Computed values

1. WAg2Ni (P4/mmm, no. 123): r2SCAN+rVV10 calculated band gap 0.00 eV
2. Mg2STe (P3m1, no. 156): AM05 calculated band gap 1.58 eV
3. trigonal BaSi2 (P-3m1, no. 164): HSE12 calculated band gap 0.00 eV [measured: BaSi2 (phase not stated): band gap = 1.3 eV (indirect, approximate)]
4. Cs5K3S2Se2 (Cm, no. 8), +1.2% [100] uniaxial strain: HSE06 hybrid DFT calculated band gap 2.77 eV
5. K2TaNbO6 (Imm2, no. 44): rev-vdW-DF2 calculated band gap 2.11 eV [measured: KTa0.5Nb0.5O3 (alloy): band gap = 3.6 eV]
6. wolframite-type ZnWO4: TASK calculated band gap 3.72 eV
7. InGaAlN3 (P3m1, no. 156), -1% [0001] uniaxial strain: r2SCANh calculated band gap 1.94 eV
8. Na2SeO4 (I-42m, no. 121), keeping the Na2TeO4 lattice: AM05 calculated band gap 3.92 eV
9. Fr2K4I4BrCl (Cm): DFT (PBEsol) calculated band gap 3.57 eV
10. NaBiZr2O6 (Imm2): vdW-DF3-opt1 calculated band gap 2.94 eV
11. Al4P3As (R3m, no. 160), under 2 GPa pressure: rMGGAC calculated band gap 2.00 eV
12. ZrNbN2 (Pmma, no. 51): r2SCAN meta-GGA calculated band gap 0.00 eV
13. Y2ScNa3O6 (C2/m, no. 12), keeping the Y2ScCu3O6 lattice: DD-r2SCANH calculated band gap 4.69 eV
14. Ta4GeSi7 (Pmm2, no. 25), keeping the W4GeSi7 lattice: SCAN calculated band gap 0.00 eV
15. CuC2NH2Br (P-1, no. 2), under biaxial strain of -2.4% in the (010) plane: DSH+SOC calculated band gap 3.35 eV
16. HfZr2Se3S3 (P1, no. 1): evGW0@PBEsol calculated band gap 1.47 eV